compound; symmetry; system; functional; remark; result; observed
ionization equilibrium [CrCl4(H2O)2]⁻ ⇌ H⁺ + [CrCl4(OH)(H2O)]²⁻ in water; -; -; ωB97M-V/SMD//B3LYP-D4 with no outer waters and a literature proton hydration energy; "this method missed its lab check; the method's mean absolute error on like measurements is 4.1 log units"; "negative base-10 logarithm of the acid dissociation constant at 25 °C 8.3; ΔrG° at 25 °C 47.2 kJ/mol"; -
3C-SiC; F-43m; Cd on C's site, in the growth that favours it most, with chemical potentials relative to the elements of 0 eV for Cd and -0.59 eV for C; r2SCAN with HSE06 band edges; "not converged with the cell's size; not checked against measurements"; "formation energy (charge 0, Fermi level at VBM) 9.36 eV; formation energy (charge -1, Fermi level at VBM) 12.05 eV"; -
bare Co(0001); -; "band of the wag of CH2 bonded to C and S (mixed with the rock of CH3 bonded to C; one mode per cell) at the reacting site after the step EtSH → SEt* + H* (EtSH dissociates at a bond to H), 0.8 nm² cell"; rev-vdW-DF2; "such values missed their lab check in r2SCAN+rVV10; the product may have lower forms"; vibrational frequency in the harmonic approximation 1199 cm⁻¹; -
amorphous In-Ga-O with In:Ga = 1:2; -; "O atom (bonded to 3 Ga; 2.39 Å from the defect) at an O vacancy holding one H (charge -1; as H on metal; the missing O was bonded to 2 In and 2 Ga; nearest metals Ga at 1.9 Å, Ga at 2.4 Å, In at 2.5 Å, In at 2.6 Å and In at 2.7 Å)"; LAK on r2SCAN geometries; "such values missed their lab check; a learned potential made the glass; metals trap two of the electrons, and in HSE06 such forms are almost never as stable as charge +1"; ¹⁷O quadrupolar coupling constant C_Q 2.91 MHz; -
gaseous ZrClBr3; -; name: tribromochlorozirconium; binary-encounter-Bethe (BEB) theory on Hartree-Fock orbitals with an ωB97M-V threshold; "not checked against measurements; Hartree-Fock's electronic state may differ from DFT's"; "peak electron-impact total ionization cross section (TICS) 17.6 Å²; position of the maximum in the electron ionisation cross-section 66 eV"; -
low-density a-InGaZnO4 (ρ = 4.75 g/cm³); -; "9 non-hydroxyl O atoms (those within 4 Å of the defect) at interstitial H (charge -1; as a hydroxyl; nearest metals Zn at 2.5 Å, Zn at 2.5 Å, Zn at 3.2 Å, Ga at 3.6 Å and In at 3.6 Å)"; r²SCAN; "not checked against measurements; a learned potential made the glass; metals trap two of the electrons, and in HSE06 such forms are almost never as stable as charge +1; without the cell's charged background, about 0.2 eV higher per unit of positive charge"; site-averaged initial-state O 1s CLBE shift relative to the same sites without the defect -0.17 eV; -
aqueous half-reaction [Co(NH3)6]³⁺ + e⁻ ⇌ [Co(NH3)6]²⁺; -; -; r2SCAN-D4/SMD//B3LYP-D4 with no outer waters and a literature proton hydration energy; "the same calculation in ωB97M-V/SMD missed its lab check; the method's mean absolute error on like measurements is 0.26 V"; standard electrode potential relative to the standard hydrogen electrode (SHE) -0.29 V; -
WCl5 adsorbate on a dried a-SiO2 slab with strained, exposed Si and 1.4 free OH groups/nm²; -; coverage 0.69 per nm², reacted: its W on 1 O, 1 of its Cl on 1 Si, inserted into a surface bond, and in the surface 1 Si-O bond opened; ωB97M-V//r2SCAN+rVV10; "the same calculation in r2SCAN+rVV10 missed its lab check; one small patch, and a learned potential made the glass; the surface is metastable, as it has a lower form; other products may be lower"; reactive adsorption energy from the gas (negative if exothermic) -2.19 eV; -
pristine Ru(0001); -; intact adsorbed SiMe3(NHSiMe3), 0.99 nm⁻² coverage; r2SCAN on r2SCAN+rVV10 geometries; at best metastable, as a reacted form is lower; work function (WF) of the surface with the adsorbed species 4.01 eV; -
Mo(110), with half a layer of O in threefold hollows (2×1); -; "C atom (in C5H7O2; bonded to 3 H and C; one of 2 alike) of reacted acetylacetone (enol) (split into C5H7O2 (on Mo) and H (on Mo)), coverage 0.89 per nm²"; r2SCAN ΔSCF on r2SCAN+rVV10 geometries; "not checked against measurements; other products may be lower"; "core-level C 1s binding-energy shift (relative to C bonded to 3 H and C in gaseous Hacac, 1.49 Å from its heavy neighbour, after adding the adsorbate-free surface's work function) -0.90 eV; initial-state part of the C 1s shift (relative to C bonded to 3 H and C in gaseous Hacac, 1.49 Å from its heavy neighbour, after adding the adsorbate-free surface's work function) 1.24 eV; final-state (screening) part of the C 1s shift (relative to C bonded to 3 H and C in gaseous Hacac, 1.49 Å from its heavy neighbour, after adding the adsorbate-free surface's work function) -2.14 eV"; -
COOH adsorbate on Al3Ti(110), Al-terminated; -; -; rev-vdW-DF2; this method missed its lab check; formation energy E_f with respect to gaseous H2O, CH4 and H2 1.42 eV; -
clean Si-Co-Si trilayer-terminated CoSi2(111); -; "surface Si atom (bonded to 3 Co and 2 Si, and to O of the adsorbate; level with the adsorbate-free surface's top heavy atom) beside reacted HCOOH (split into OH (on Si) and CHO (on Co and Si)), 0.91 nm⁻² coverage"; r2SCAN on r2SCAN+rVV10 geometries; other products may be lower; "net Bader charge of the silicon atom in the ground state 1.29 e; Bader charge of Si with the core hole (hole charge included) 0.47 e"; -
gas-phase reaction Cu(hfac)(N2) → Cu(hfac) + N2; -; hfac: hexafluoroacetylacetonato; a collision-limit estimate on ωB97M(2)//PBE0-D3(BJ); not checked against measurements; "common logarithm of an upper bound on the high-pressure-limit rate constant in s⁻¹ at 200 °C 6.8; common logarithm of an upper bound on the high-pressure-limit rate constant in s⁻¹ at 300 °C 8.6; common logarithm of an upper bound on the high-pressure-limit rate constant in s⁻¹ at 400 °C 9.9"; -
Pt5P2; C2/c, No. 15; structure optimized with r2SCAN, axes chosen so that a > c > b; r2SCAN + Boltzmann transport with a constant mean free path; "this method missed its lab check; the bands' parts of the mean Hall coefficient nearly cancel, so unequal scattering could change even its sign"; "apparent charge-carrier density from the modulus of the mean Hall constant at 295 K 10.4 ×10²² cm⁻³; Hall-effect mobility at 295 K per nm of carrier mean free path 0.338 cm²/(V s)"; -
Al(CH3)Cl adsorbed on the Al-terminated θ-CuAl2(001) surface; -; -; r2SCAN+rVV10//rev-vdW-DF2; the same calculation in rev-vdW-DF2 missed its lab check; formation energy ΔEf with respect to solid aluminum and gaseous CH4, HCl and H2 -1.43 eV; -
iridium; Fm-3m, No. 225; B interstitial defect, p(B2H6) = p(H2) = 1 bar, assuming no compound formation; RPBE on rescaled r2SCAN geometries; "the same calculation in r2SCAN missed its lab check on heats of solution; beyond the dilute limit, so only a formal value"; "base-10 logarithm of the solid solubility of boron at 400 °C in atoms per matrix atom -0.7; base-10 logarithm of the solid solubility of boron at 800 °C in atoms per matrix atom 1.5"; -
amorphous In-Ga-O with In:Ga = 1:5; -; "Ga atom (neighbours O at 1.86, 1.89, 1.98 and 2.03 Å; H at 1.69 Å; nearest metal Ga at 2.96 Å; 1.69 Å from the defect) at an O vacancy holding one H (charge +1; as H on metal; the missing O was bonded to 1 In and 3 Ga; nearest metals Ga at 2.0 Å, In at 2.3 Å, Ga at 2.4 Å, Ga at 2.9 Å and In at 3.6 Å)"; r2SCAN ΔSCF; "not checked against measurements; a learned potential made the glass; without the cell's charged background, about 0.2 eV higher per unit of positive charge"; Ga 2p XPS binding energy shift vs. the mean over Ga atoms in the defect-free film -0.11 eV; -
Mg2Cu; Fddd, No. 70; cell axes in order of increasing length a, b, c; r²SCAN; -; "a-axis lattice constant 5.2295 Å; b-axis lattice constant 8.9489 Å; c-axis length 18.1942 Å"; a = 9.07 Å (oF48, on the paper's own axes)
reaction SeOF3(g) + e⁻ → SeOF2⁺(g) + F(g) + 2e⁻; -; -; CCSD(T)//ωB97X-D3(BJ); not checked against measurements; minimum energy thermochemically required for the reaction at 0 K 12.71 eV; -
adsorbed OOH on W(110); -; -; rev-vdW-DF2; "this method missed its lab check; some starts fell apart, so it may be short-lived"; E_f (vs. H2O(g), H2(g)) 2.29 eV; -
pristine C54 TiSi2(001); -; "surface Ti atom (bonded to 8 Si, and to Cl of the adsorbate; 0.1 Å above the adsorbate-free surface's top heavy atom) beside reacted MoO2Cl2 (split into ClMoO2 (on Si and Ti) and Cl (on Ti)), 0.64 nm⁻² coverage"; r2SCAN ΔSCF on r2SCAN+rVV10 geometries; "its lab check passed, but had no case like this; the thin slab distorts; the surface is metastable, as it has a lower form; its calibration, in a metal, may not carry over; other products may be lower"; binding energy Eb of the titanium 2p3/2 level with respect to the Fermi energy after calibration to one experimental line 454.30 eV; -
bare β-Si3N4 (0001) surface; -; C atom (bonded to H and 2 C, and to Si of the surface) of intact adsorbed acetylacetone (enol), 0.67 nm⁻² coverage; HSE06 ΔSCF on r2SCAN+rVV10 geometries; "not checked against measurements; the surface is metastable, as it has a lower form; at best metastable, as a reacted form is lower"; shift in carbon 1s binding energy from that of carbon bonded to hydrogen and 2 carbon atoms in acetylacetone vapour 0.86 eV; -
elementary step MoO(NH)(OH)Cl2* → MoO(OH)Cl2* + NH* on the Mo/N termination of β-Mo2N(001); -; -; RPBE//rev-vdW-DF2; "a lower path, on which other bonds change too, may exist; a much lower path may exist"; activation energy from the adsorbed reactant 1.69 eV; -
aluminum; Fm-3m, No. 225; H-S pair (interstitial H and S off-centre on a vacant Al site), 108-atom host supercell; r²SCAN; -; H–S separation in the most stable configuration found 2.52 Å; -
two-layer PtSe2 with antiparallel alignment and atomic planes ordered AbC AcB from bottom to top; -; +4% equibiaxial strain, bottom-up stacking notation, uppercase anions; DFT-LDA; not checked against measurements; "vertical distance between the nearest atomic planes of adjacent layers 2.539 Å; ΔV (top vacuum − bottom vacuum) 95.5 mV; in-plane rigid-layer mode frequency 19.8 cm⁻¹; ω_LBM (rigid layers) 35.4 cm⁻¹; atom-averaged electrostatic potential of the upper layer minus that of the lower layer 80.0 mV"; -
10-cation-layer α-Ga2O3(01-12) slab (corundum, R-3c) in vacuum; -; indices in the a, b, c = 5.0, 5.0, 13.4 Å setting, adsorbate-free; r2SCAN+rVV10; not checked against measurements; "average bond length of 3-fold coordinated surface O 1.94 Å; mean Bader charge qB of μ_3-O at the surface -1.26 e; average bond length of 4-fold coordinated surface O 2.02 Å; mean Bader charge qB of μ_4-O at the surface -1.29 e"; -
native copper oxide modeled as Cu2O(100) with 5.6 bridging OH nm⁻²; -; "reaction [C5H7O2]* + MoCl5 → Cl* + [C5H7O2]MoCl4* at a full inhibitor layer of acetylacetone (enol) (bound by Hacac + OH* → C5H7O2* + H2O; 2.8 per nm²), less one molecule per cell,, at a gas pressure of 10 Pa, in a 1.43 nm² simulation cell"; transition-state theory on optB88-vdW//r2SCAN+rVV10; "not checked against measurements; its electronic state is in doubt; with estimated vibrations"; log10 of the rate constant from the adsorbed state in s⁻¹ at 400 °C 2.1; -
clean Si0.75Ge0.25(001)-(2×1) surface, pseudomorphically strained to Si (−1.0% strain); -; "reaction BH3(g) → BH2* + H* (dissociative adsorption; BH2 goes to the Ge atom and H to the Si atom) at the two atoms of one dimer (bare Si and bare Ge), in-plane supercell area 2.36 nm²"; r2SCAN+rVV10; one random arrangement of the alloy; "d(B–Ge) at the TS (bond formed) 2.01 Å; d(H–Si) at the TS (bond formed) 1.52 Å; d(B–H) at the TS (bond cleaved) 1.98 Å; minimum possible magnitude of the imaginary frequency at the saddle point 281 cm⁻¹"; -
amorphous indium gallium zinc oxide with an atomic ratio of In:Ga:Zn = 1:4:1; -; "In atom (with a share of the trapped electrons; neighbours O at 2.11, 2.14, 2.15, 2.31 and 2.51 Å; nearest metal In at 2.92 Å; 2.91 Å from the defect) at interstitial H (charge -1; as a hydroxyl; nearest metals Ga at 2.4 Å, Zn at 2.6 Å, In at 2.8 Å, In at 2.9 Å and Ga at 3.2 Å)"; r2SCAN ΔSCF; "not checked against measurements; a learned potential made the glass; metals trap two of the electrons, and in HSE06 such forms are almost never as stable as charge +1; without the cell's charged background, about 0.2 eV higher per unit of positive charge"; In 3d XPS binding energy shift vs. the mean over In atoms in the defect-free film -0.62 eV; -
monoclinic ZrO2(-111), hydroxylated (4.5 bridging OH per nm²); -; "reaction O-H* + HfCl4 → O-HfCl3* + HCl at a full inhibitor layer of (dimethylamino)trimethylsilane (bound by SiMe3(NMe2) + H* → SiC3H9* + C2H7N; 3.0 per nm²), at a gas pressure of 10 Pa, in a 1.33 nm² simulation cell"; transition-state theory on rev-vdW-DF2//r2SCAN+rVV10; "not checked against measurements; a higher saddle may lie on the way; from a constrained structure, not a true saddle; the true top may be higher; with estimated vibrations"; log10 of the rate constant from the adsorbed state in s⁻¹ at 250 °C -1.2; -
decomposition of HCN* to CN* and H* on the Sc/Si-terminated (010) surface of ScSi indexed with c < a < b; -; -; RPBE//rev-vdW-DF2; "not checked against measurements; the program warned about an electronic state"; surface reaction energy ΔE, each adsorbate in its own cell -0.65 eV; -
CHF2CF2CHF + H⁺ + 2e⁻ channel in the electron ionization of gas-phase CHF2CF2CH2F; -; parent molecule: 1,1,2,2,3-pentafluoropropane; B2GP-PLYP-D3(BJ)//ωB97X-D3(BJ); this method's mean absolute error is over its lab check's limit; minimum energy thermochemically required for the reaction at 0 K 17.79 eV; -